single Bi atom adsorbed on W(100) / PBEsol (remark: the same calculation in r2SCAN+rVV10 missed its lab check on metal adatoms) / adsorption energy from the free atom (negative if bound): -5.149 eV